Computed values

Fd-3m LaNi2(110) on Pnma GdGaO3(100) by r2SCAN+rVV10 → shortest distance across 1.93 Å, interface dipole -1.62 eV
NdCd(111) (Pm-3m)/zinc metasilicate (100) (C2/c) junction by r2SCAN+rVV10 → shortest distance across 2.41 Å, interface dipole -0.08 eV
vanadium aluminum carbide (0001) (P63/mmc)/tin selenide (100) (Pnma) junction by r2SCAN+rVV10 → shortest distance across 2.40 Å, interface dipole 0.38 eV
ruthenium aluminide (111) (Pm-3m)/silica(110) (I-42d) junction by r2SCAN+rVV10 → shortest distance across 1.76 Å
Pt2Ge(10-10) (P-62m)/CuPN2(110) (I-42d) junction by r2SCAN+rVV10 → shortest distance across 1.91 Å, interface dipole -0.25 eV
SrMg(110) (Pm-3m)/zinc telluride (110) (F-43m) junction by r2SCAN+rVV10 → shortest distance across 2.89 Å, interface dipole -1.47 eV
tungsten mononitride (10-10) (P-6m2)/barium antimonate (11-20) (P-31m) junction by r2SCAN+rVV10 → shortest distance across 1.72 Å, interface dipole 0.05 eV
I4/mcm TiSb2(101) on Fm-3m TbN(100) by r2SCAN+rVV10 → shortest distance across 1.91 Å, interface dipole 1.53 eV